First-principles data

- Na2PbI4 (Cmmm): r²SCAN+rVV10 (on a learned potential's structures, which DFT didn't relax again where its forces were small, with any size correction from that potential's own relaxations) activation energy for iodine migration by the vacancy mechanism along the most favourable path 0.72 eV